Simulation summary

At the r2SCAN level, ZrTi3Si4 (space group Pmmn) shows an E_f of -0.8 eV/atom.

At the r2SCAN level, rhombohedral BiKO3 (space group R-3c) shows an E_f of -1.3 eV/atom.

According to r2SCAN, trigonal CCaN13Si8Y3 (space group P3) has an E_f of -1.4 eV/atom.

At the r2SCAN level, rhombohedral AlC2Hf3 (space group R-3m) shows an E_f of -0.9 eV/atom.